{"formula": "MnIrBr6", "sg": "P-31m", "xc": "r2SCAN+U+rVV10", "Mn spin moment magnitude (with SOC) [μ_B]": 4.38, "Ir spin moment magnitude (with SOC) [μ_B]": 0.29, "net spin moment μS from a spin-orbit calculation [μB per formula unit]": 4.11}
{"formula": "CuTi2ZrN", "sg": "P4/mmm", "xc": "r2SCAN meta-GGA", "absolute value of eQV_zz/h at the titanium nucleus [MHz]": 57.1, "highest Ti NQR frequency [MHz]": 12.2, "principal EFG component Vzz at the Cu site [×10²¹ V/m²]": 0.92, "η of the EFG at Cu": 0.00, "absolute value of eQV_zz/h at the copper nucleus [MHz]": 4.87, "highest Cu NQR frequency [MHz]": 2.44}
{"formula": "LaPt3Ge", "sg": "I4mm", "xc": "r2SCAN meta-GGA", "La 5d orbital occupancy per atom": 2.1, "centre of gravity of the occupied La 5d states with respect to the Fermi energy [eV]": -3.20, "La 4f orbital occupancy per atom": 0.2, "centre of gravity of the occupied La 4f states with respect to the Fermi energy [eV]": -2.41, "Pt 5d orbital occupancy per atom": 9.0, "centre of gravity of the occupied Pt 5d states with respect to the Fermi energy [eV]": -3.60}
{"formula": "Zr6RhGa2", "sg": "P-62m", "xc": "r2SCAN meta-GGA", "ΔHf [eV per atom]": -0.54}
{"formula": "TlMn2Br6", "sg": "P-31m", "xc": "HSE06 hybrid DFT", "theoretical lowest direct bandgap [eV]": 0.83, "theoretical Eg^SOC [eV]": 0.58}
{"formula": "InSc4S2", "sg": "Cmcm", "xc": "r2SCAN meta-GGA", "C11 [GPa]": 144, "C12 [GPa]": 69.4, "C13 [GPa]": 46.9, "C22 [GPa]": 120, "C23 [GPa]": 65.5, "C33 [GPa]": 150}
{"formula": "Sr2Pt", "sg": "P-62m", "xc": "r2SCAN meta-GGA", "bandwidth of hyperbolic dispersion [eV]": 0.00, "average interband dielectric loss factor ε″ over the 800–2500 nm band": 34}
{"formula": "C14H10CoN6O4", "sg": "Cc", "xc": "r2SCAN+rVV10", "average volume per atom [Å³ per atom]": 10.7}
{"formula": "AgLaPoS", "sg": "R-3m", "xc": "r2SCAN+rVV10", "average volume per atom [Å³ per atom]": 29.0}
{"formula": "Ca2Co2P2N", "sg": "C2/m", "xc": "HSE06 hybrid DFT", "largest unsigned sphere-projected magnetic moment among cobalt sites [μ_B]": 1.51, "largest unsigned sphere-projected magnetic moment among nitrogen sites [μ_B]": 0.22}
{"formula": "Nb3Ta2C4", "sg": "C2/m", "xc": "r2SCAN meta-GGA", "C11 [GPa]": 447, "C12 [GPa]": 159, "C13 [GPa]": 158, "C22 [GPa]": 505, "C23 [GPa]": 125, "C33 [GPa]": 542}
{"formula": "Ir4Mg", "sg": "I4/m", "case": "193Ir nuclear gamma resonance (NGR) spectrum", "xc": "r2SCAN meta-GGA", "δIS (Ir, rel. to Ir metal) [mm/s]": 0.23}
{"formula": "Co2LaCaGe4", "sg": "Amm2", "xc": "r2SCAN meta-GGA", "ħω_p [eV]": 2.55, "rms Fermi velocity ⟨v_F²⟩^(1/2) [×10⁵ m/s]": 2.87, "λ × ρ0 [×10⁻¹⁶ Ω m²]": 23.9, "plasma frequency along the direction where it is lowest [eV]": 1.75, "ħω_p (max) [eV]": 3.02, "ρλ product along the best axis [×10⁻¹⁶ Ω m²]": 18.0}
{"formula": "VZnO3F", "sg": "P21/m", "xc": "r2SCAN meta-GGA", "bulk elastic modulus [GPa]": 130}
{"formula": "Ga8Ag3Y3", "sg": "Immm", "xc": "r2SCAN meta-GGA", "shortest Ga–Ga distance [angstrom]": 2.49, "shortest Ag–Ga bond length [angstrom]": 2.63, "shortest Y–Ga bond length [angstrom]": 3.07}
{"formula": "CCl4 phase III", "xc": "r2SCAN+rVV10", "effective mass of holes at 3° to the ab-plane normal [m0]": 3.3, "mh at 3° to [100] [m0]": 4.4, "b-axis hole mass mh,b [m0]": 6.7}